Calculated properties

Crystal; System; Theory; Remark; Result
Pt(111)/w-Al₀.₆₇Sc₀.₃₃N(0001)/Pt(111) capacitor in short circuit; 8 cation planes thick, ordered alloy with zigzag chains of the rarer cation, fcc Pt strained to fit the film, abrupt single-domain model, with 2/3 N added for each outermost cation at its top interface; r²SCAN+rVV10; "not checked against measurements; an electrode reconstructed"; "difference between the polarities in the two interfaces' mean electron barrier (polarized up minus down) -0.21 eV; energy difference between the polarities (polarized up minus down) -0.72 J/m²; voltage on the top electrode that makes both polarities equally stable (to first order) 0.34 V"
a shorted capacitor of polar (Pca21) Hf0.5Zr0.5O2 (111) between Ru(0001) electrodes; 6 cation planes thick, ordered alloy, hcp Ru strained to fit the film, abrupt single-domain model, polarization counted from cubic fluorite, with 1/2 O added for each outermost cation at its top interface; TASK on r²SCAN+rVV10 geometries; not checked against measurements; difference between the polarities in the two interfaces' mean electron barrier (polarized up minus down) -0.03 eV
(001)-oriented SrRuO₃/P4mm-BaTiO₃/SrRuO₃ heterostructure with RuO₂-terminated electrodes under short-circuit boundary conditions; 17 cation planes thick, ending in BaO, cubic perovskite SrRuO3 strained to fit the film, abrupt single-domain model, with Sr in place of all the outermost cations at its top interface; TASK on r²SCAN+rVV10 geometries; "not checked against measurements; sensitive to spin"; difference between the polarities in the two interfaces' mean electron barrier (polarized up minus down) -0.04 eV
short-circuited W(110)/Pca2_1-Hf₀.₅Zr₀.₅O₂(001)/W(110) heterostructure; 8 cation planes thick, ordered alloy, bcc W strained to fit the film, abrupt single-domain model, polarization counted from cubic fluorite, with 1 O added for each outermost cation at its top interface; RPBE on r²SCAN+rVV10 geometries; not checked against measurements; "difference between the polarities in the two interfaces' mean electron barrier (polarized up minus down) -0.50 eV; energy difference between the polarities (polarized up minus down) 0.04 J/m²"
a shorted capacitor of polar (Pca21) Hf0.5Zr0.5O2 (001) between Mo(110) electrodes; 8 cation planes thick, ordered alloy, bcc Mo strained to fit the film, single domain, polarization counted from cubic fluorite, with Si in place of all the outermost cations at its top interface; LDA on r²SCAN+rVV10 geometries; "not checked against measurements; an interface reacted"; "difference between the polarities in the two interfaces' mean electron barrier (polarized up minus down) -0.29 eV; energy difference between the polarities (polarized up minus down) 0.13 J/m²"
short-circuited TiN(111)/Hf₀.₅Zr₀.₅O₂(001)/TiN(111) capacitor with a polar Pca2_1 film and Ti-terminated electrodes; 8 cation planes thick, ordered alloy, rock-salt TiN strained to fit the film, abrupt single-domain model, polarization counted from cubic fluorite, with 1/2 O removed for each outermost cation at its top interface; r²SCAN+rVV10; not checked against measurements; "difference between the polarities in the two interfaces' mean electron barrier (polarized up minus down) -0.03 eV; energy difference between the polarities (polarized up minus down) -0.03 J/m²; voltage on the top electrode that makes both polarities equally stable (to first order) 0.03 V"
tetragonal PbTiO₃(001) thin film (space group P4mm) with platinum (001) top and bottom electrodes shorted together; 17 cation planes thick, ending in TiO2, fcc Pt strained to fit the film, abrupt single-domain model, with Sn in place of all the outermost cations at its top interface; RPBE on r²SCAN+rVV10 geometries; "not checked against measurements; carriers spilled into the film in r2SCAN+rVV10, so barriers and fields reflect a pinned band edge, not the interface"; difference between the polarities in the two interfaces' mean electron barrier (polarized up minus down) 1.11 eV
Al(111)/w-Al₀.₆₇Sc₀.₃₃N(0001)/Al(111) capacitor in short circuit; 8 cation planes thick, ordered alloy with zigzag chains of the rarer cation, fcc Al strained to fit the film, abrupt single-domain model, with 1/3 O added for each outermost cation at its top interface; PBEsol on r²SCAN+rVV10 geometries; "not checked against measurements; an electrode reconstructed"; "difference between the polarities in the two interfaces' mean electron barrier (polarized up minus down) -0.52 eV; energy difference between the polarities (polarized up minus down) -0.23 J/m²"